{"formula": "polar Pca2₁ phase of HfO2 with 6.25 cat.% Sr and compensating vacancies on 3.12% of O sites", "case": "(111) film, 0% epitaxial strain, one Hf30Sr2O62 SQS supercell", "xc": "r²SCAN+rVV10", "volume per cation site [Å³]": 33.63, "mean polar displacement of the anions from their fluorite sites [Å]": 0.279, "mean in-plane stress (positive if tensile) [GPa]": 0.0}
{"formula": "polar orthorhombic (Pca21) HfO2 with Se on 6.25% of the anion sites", "case": "Hf32O60Se4 cell at its equilibrium lattice parameters", "xc": "r²SCAN+rVV10", "volume per cation site [Å³]": 34.64, "mean polar displacement of the anions from their fluorite sites [Å]": 0.372}